Calculated properties

r2SCAN meta-GGA run on tetragonal Y3HfPt4PbBi3 [No. 111] finished: formation enthalpy = -1.06 eV/atom
r2SCAN+U+rVV10 run on monoclinic ZrF4 [No. 14], spin-unpolarized finished: formation enthalpy = -4.06 eV/atom; vs observed: ZrF4 (monoclinic, C2/c): formation enthalpy = -1911.3 kJ/mol (298 K)
r2SCAN+rVV10 run on monoclinic Hf2Si3Bi2 [No. 11] finished: formation enthalpy = -0.23 eV/atom
r2SCAN meta-GGA run on orthorhombic Sr3SnOSe4 [No. 33] finished: formation enthalpy = -1.87 eV/atom